First-principles data

At the LDA level, MoW3S8 (Imm2) (-3% biaxial strain in the (010) plane) shows a hole effective mass m$_h$* harmonically averaged over directions of 0.765 m_0, an E(ε) − E(0) of 32.27 meV per atom and an avg. in-plane stress (+ = tension) of -10.74 GPa. At the PBEsol level, a nanosheet of Zr$_3$SeS$_5$ shows a valence band maximum below the vacuum level of 6.20 eV. According to LAK, trigonal CoNiIn (P3m1, no. 156) (+1% (0001) biaxial strain) has a magnetic moment per atom of 0.63 μB per atom. At the rev-vdW-DF2 level, tetragonal GeZnS2 (P4mm, No. 99) (at 6 GPa) shows a lattice parameter along the a axis of 4.592 angstrom, a c of 3.395 angstrom, a density ρ of 4.688 g/cm^3, a ⟨d$_{NN}$⟩ of 2.401 angstrom and a ⟨d$_{NN}$⟩ (S site, 4-fold coordination) of 2.456 angstrom. At the PBEsol level, rhombohedral LiAgCl$_3$ (R3c, no. 161) shows a mean density of states in a window of roughly ±0.2 eV centred on E$_F$ of 0.531 states/eV per atom. According to HSE06@PBE, CsCaBr3 (P63/mmc) has a calculated min. direct gap of 5.640 eV. According to r2SCAN, tetragonal TiTaNb$_5$N$_7$ (I4mm, no. 107) (strained +3.6% in shear between [001] and [100]) has a calculated electronic band gap of 0.00 eV. At the r2SCAN level, monoclinic YLuTa$_2$O$_8$ (C2, no. 5) (+1% axial strain in the [010] direction) (remark: doubtful) shows an average electron effective mass of 1.44 m_0.